DFT results

r2SCAN ΔSCF on r2SCAN+rVV10 geometries gives a surface O atom (bonded to Ga, and to C of the adsorbate; 0.1 Å above the adsorbate-free surface's top heavy atom) beside intact adsorbed hexafluorobutadiene on bare amorphous InGaZnO4 (coverage 0.86 per nm²) (remark: its lab check passed, but had no case like this; one small patch, and a learned potential made the glass; a bond of the surface opens) an O 1s binding energy (referenced to the vacuum level of the adsorbate-free surface, calibrated to one measured line) of 537.84 eV, a ΔBE(O 1s) vs. the substrate peak of 1.80 eV, an O 1s initial-state shift vs. the substrate line of 0.45 eV and a relaxation contribution to the O 1s chemical shift with respect to the substrate peak of 1.35 eV. transition-state theory on rev-vdW-DF2//r2SCAN+rVV10 gives the reaction Hf(MeCp)2Me(OMe) → C14H19HfO* + H* (by C-H scission; Hf(MeCp)2Me(OMe) = methoxo(methyl)bis(methylcyclopentadienyl)hafnium) at a full inhibitor layer of acetic acid (bound by AcOH → C2H3O2* + ½ H2; 7.4 per nm²), less one molecule per cell, on W(110) (clean surface) (1.48 nm² cell, gas at 10 Pa) (remark: not checked against measurements; an unconfirmed saddle; with estimated vibrations) an Arrhenius E_a of the reaction from the adsorbed state at 250 °C of 2.27 eV, a log10 k_fwd (k_fwd in s⁻¹, adsorbed reactant) at 250 °C of -11.2 and a base-10 logarithm of the reactive sticking coefficient, 250 °C of -26.7. HSE06 (partly with r2SCAN force constants) + T-matrix and Boltzmann transport predicts that Cu on In's site in bixbyite In2O3 (Ia-3) (S6-symmetric In site, charge +2, no free-carrier scattering, 1e20 defects/cm³) (remark: the same calculation in r2SCAN missed its lab check on dopants that give free carriers) has an average phonon-defect relaxation rate 1/τ at 0.5 THz, mass mismatch only of 0.0029 ns⁻¹, an average phonon-defect relaxation rate 1/τ at 1 THz, mass mismatch only of 0.045 ns⁻¹, an average phonon-defect relaxation rate 1/τ at 1.5 THz, mass mismatch only of 0.23 ns⁻¹, an average phonon-defect relaxation rate 1/τ at 2 THz, mass mismatch only of 0.77 ns⁻¹, an average phonon-defect relaxation rate 1/τ at 3 THz, mass mismatch only of 8.1 ns⁻¹ and an average phonon-defect relaxation rate 1/τ at 4 THz, mass mismatch only of 20 ns⁻¹. CCSD(T)//PBE0-D3(BJ) gives the gas-phase reaction Ru(EtCp)(dmpd) + H2 → Ru(EtCp)H + Hdmpd (dmpd: 2,4-dimethylpentadienyl) (remark: not checked against measurements) a ΔrH(298 K) of 294.8 kJ/mol. r2SCAN predicts that near-interfacial V_O defect with one H atom added, a-HfO2 on a-InGa3Zn2O8 (2.5 Å into the amorphous InGa3Zn2O8 from interface 1) (remark: one site in one model; shallow levels aren't counted; the passivant doesn't stay bonded at the defect; includes a wider rearrangement of the stack) has a q for E_VBM ≤ E_F ≤ E_CBM in a-InGa3Zn2O8 of 3 e. ωB97M-V//PBE0-D3(BJ) gives the gas-phase reaction Pt(C2H4)(CO)3 → Pt(CO)3 + C2H4 (remark: not checked against measurements) a bond dissociation enthalpy at 298 K of 26.6 kJ/mol, a Gibbs energy change on reaction at 298 K and 1 bar of -15 kJ/mol, a Gibbs energy change on reaction at 500 K and 1 bar of -44 kJ/mol and a Gibbs energy change on reaction at 700 K and 1 bar of -73 kJ/mol. transition-state theory on rev-vdW-DF2//r2SCAN+rVV10 predicts that Mo(CO)6 adsorbed on a full inhibitor layer of benzotriazole (bound by benzotriazole → C6H5N3*; 2.0 per nm²) on Mo(110) (clean surface) (1.54 nm² cell) (remark: not checked against measurements; with estimated vibrations) has an Arrhenius activation energy of molecular desorption at 250 °C of 0.39 eV, a common logarithm of k_des in s⁻¹ for the molecularly adsorbed species leaving intact at 150 °C of 11.7 and a common logarithm of k_des in s⁻¹ for the molecularly adsorbed species leaving intact at 250 °C of 12.7. r2SCAN predicts that a suspended (111)-oriented film, 0.24 nm in thickness, of silver (Fm-3m) (1 atomic layer, 300 K, current along [1-21]) (remark: not checked against measurements) has a ballistic conductance per width G/W at -0.2 eV relative to the Fermi level of 2.82 G₀/nm, a ballistic conductance per width G/W at -0.1 eV relative to the Fermi level of 2.86 G₀/nm, a ballistic conductance per width G/W at +0.1 eV relative to the Fermi level of 2.93 G₀/nm and a ballistic conductance per width G/W at +0.2 eV relative to the Fermi level of 2.96 G₀/nm. LDA on r2SCAN+rVV10 geometries gives an m-HfO2 (-111) slab in vacuum (P21/c, 5 cation layers) (with 3 HCl taken up on each face per 44 Å² cell) (remark: not checked against measurements) a surface energy (mean of both faces, relative to the crystal and free HCl at 0 K) of -0.51 J/m2, an E − E_ref (ref.: bulk monoclinic P21/c with isolated HCl at 0 K) of -137.8 meV per cation and a total-energy change on adsorption per HCl added to the pristine slab (negative if stabilizing) of -1.725 eV. LDA on r2SCAN geometries gives shear displacement of 1/6[11-2] across the (111) slip plane in titanium aluminide (P4/mmm) (under 2% compressive biaxial strain in the plane) (remark: not checked against measurements) an unstable stacking fault energy γ_usf with relaxation only normal to the slip plane of 316 mJ/m² and a GSFE at full slip (normal relaxation only) of 194 mJ/m². RPBE gives a Si dangling bond (backed by two O and one Si) near the interface of SiO2 on Si(111) (1.4 Å into the amorphous SiO2 from interface 1, total charge 0, reaction: Si• + NH3 → Si-NH2 + H) (remark: one path at one site in one model; the released atom ends up bonded, not free; an end point may not be fully relaxed; more than one step, with one saddle converged; not checked against measurements) an energy of the transition state with respect to the neutral dangling bond plus free NH3 of 0.72 eV. DD-PBE0 on r2SCAN geometries predicts that interstitial Sb in amorphous Si2N2O (mean over cells' lowest sites) (remark: not checked against measurements; a learned potential made the glass; the guest binds to a flaw of the glass in some cells) has a (+3/+2) level relative to the valence band maximum of 1.23 eV, a (+2/+1) level relative to the valence band maximum of 1.75 eV, a (+1/0) level relative to the valence band maximum of 3.03 eV and a (0/-1) level relative to the valence band maximum of 3.39 eV. transition-state theory on ωB97M-V//r2SCAN+rVV10 gives the reaction Mo(CO)6 → MoC6O6(NH2)* (in which the surface's Si-N bond parts, with what it took from the surface in brackets) at a full inhibitor layer of butyltrihydroxysilane (bound by Si(nBu)(OH)3 + NH2* → SiC4H11O3* + NH3; 3.4 per nm²) on amorphous Si3N4 with 4.3 NH2 and 4.3 NH per nm² (1.16 nm² cell, gas at 10 Pa) (remark: not checked against measurements; from a constrained structure, not a true saddle; its edge-sharing tetrahedra may be unusually reactive; one patch of a glass that a learned potential made; the slab has a lower form; with estimated vibrations) a log10 k_fwd (k_fwd in s⁻¹, adsorbed reactant) at 250 °C of -30.1. RPBE//r2SCAN+rVV10 gives the reaction Ga* + F* + Ga(NMe2)3(g) → Ga(NMe2)* + GaF(NMe2)2(g) at a top Ga atom (originally bonded to 5 F) on fivefold site on the (01-12) surface of GaF3 (2.01 nm² cell) (remark: not checked against measurements; a state may be metastable; a structure isn't fully relaxed; its electronic state is in doubt) a reaction energy of ligand uptake of 0.91 eV. r2SCAN + transition-state theory predicts that single hydrogen atom at an oxygen vacancy site in amorphous In-Sn-Zn oxide, cation ratio In:Sn:Zn = 3:1:2 (mean over sites) (remark: a learned potential made the glass; not checked against measurements; in r2SCAN it would probably ionise first at some sites) has a common logarithm of the jump frequency in s⁻¹, lowest-barrier step from H on a metal to a hydroxyl group, charge +1, 100 °C of -0.3, a common logarithm of the jump frequency in s⁻¹, lowest-barrier step from H on a metal to a hydroxyl group, charge +1, 250 °C of 3.5 and a common logarithm of the jump frequency in s⁻¹, lowest-barrier step from H on a metal to a hydroxyl group, charge +1, 400 °C of 5.7. rev-vdW-DF2 gives the step in which adsorbed CH3CHC(O)CHCHCHCH and adsorbed O react to give adsorbed CH2CHC(O)CHCHCHCH and adsorbed OH on Ni(111) (remark: this method missed its lab check; close to its periodic image, so may depend on the cell's size) an activation barrier with respect to the separately adsorbed reactants of 1.16 eV.